{"compound": "Ni2Si growth by thermal ALD from alternating pulses of NiCl2 (first) and SiH3N(CH3)2 (second) on a δ-Ni2Si(100) substrate with Ni termination (cell axes b < a < c)", "system": "doses: 10 Pa for 2 s then 100 Pa for 10 s, with 5 s purges", "method": "a mean-field microkinetic model on r²SCAN+rVV10//rev-vdW-DF2 (worse than guessing on published processes)", "remark": "this model missed its lab check; growth from the precursor alone may be false; some by-products' volatility is assumed; saturation is unsure, as dense layers rebuild the surface; unlimited, CVD-like growth from an endless supply of gas, off the film's composition, with solid C favoured; the amount may depend on the film's assumed reach", "net Ni deposition per ALD cycle at 200 °C [atoms/nm²]": 30, "net Si deposition per ALD cycle at 200 °C [atoms/nm²]": 61, "net Ni deposition per ALD cycle at 300 °C [atoms/nm²]": 43, "net Si deposition per ALD cycle at 300 °C [atoms/nm²]": 87, "net Ni deposition per ALD cycle at 400 °C [atoms/nm²]": 50, "net Si deposition per ALD cycle at 400 °C [atoms/nm²]": 100}
{"compound": "thermal ALD of NiSi on Ni/Si-terminated NiSi(111) from NiCp(NO), then Si2Cl6, then H2", "system": "doses: 10 Pa for 2 s then 100 Pa for 10 s then 100 Pa for 10 s, with 5 s purges", "method": "a mean-field microkinetic model on RPBE//rev-vdW-DF2 (worse than guessing on published processes)", "remark": "this model missed its lab check; the model has no sink for the precursor's carbon, so any that stays limits growth; saturation is unsure, as dense layers rebuild the surface; no growth of NiSi, with solid SiO2 favoured; that may be false, as this functional puts deposition too far uphill; not yet steady", "net Ni deposition per ALD cycle at 100 °C [atoms/nm²]": 0.0081, "net Si deposition per ALD cycle at 100 °C [atoms/nm²]": 0.00, "net Ni deposition per ALD cycle at 200 °C [atoms/nm²]": 0.0073, "net Si deposition per ALD cycle at 200 °C [atoms/nm²]": 0.00}
{"compound": "thermally driven atomic layer deposition of NiSi2 on the Si termination of NiSi2(111) by alternating exposure to Ni(iPr-DAB)2 and then SiH2I2", "system": "doses: 10 Pa for 2 s then 100 Pa for 10 s, with 5 s purges, iPr-dad: 1,4-diisopropyl-1,4-diazabutadiene", "method": "a mean-field microkinetic model on r²SCAN+rVV10//rev-vdW-DF2 (worse than guessing on published processes)", "remark": "this model missed its lab check; growth from the precursor alone may be false; the model has no sink for the precursor's carbon, so any that stays limits growth; some by-products' volatility is assumed; no growth of NiSi2, with solid SiC favoured; that may be false, as this functional puts deposition too far uphill", "net Ni deposition per ALD cycle at 100 °C [atoms/nm²]": 0.00, "net Si deposition per ALD cycle at 100 °C [atoms/nm²]": 0.00}